Calculated properties

At the r²SCAN+rVV10 level, the band of the rock of CH3 bonded to N (mixed with the antisymmetric N-C stretch of CH3 bonded to N; torsion of OH bonded to Si; the 2nd highest in wavenumber of 3 such; 8 modes per cell) at the reacting site after the step Zr-O-H* + Hf(NMe2)4 → Zr-O-Hf(NMe2)3* + HNMe2 (earlier: ZrCl4 binds at O-H and loses Cl as HCl, then H2O replaces the grafted group's Cl with OH, releasing HCl (three times)) on hydroxylated α-cristobalite SiO₂(101) (single silanols, 4.9 OH/nm²) (in-plane cell area of 1.6 nm²) (remark: not checked against measurements; the product may have lower forms) shows an infrared band strength per cell for out-of-plane polarisation of 7.8 km/mol.